[DFT-r2SCAN] LuAl2GaN4 (Pmm2): mean atomic volume = 12.0 Å^3/atom
[DFT-HSE06] Nb4W2Mo3 (P-3m1) (remark: doubtful: it includes the strain energy of another functional's geometry): E_form = -0.10 eV per atom